Calculated properties

Mn$_{2}$GeSe$_{4}$ (I$\bar{4}$2m), -1.6% strain applied along the [001] axis / DFT-PBEsol / mean transverse strain: 1.008 %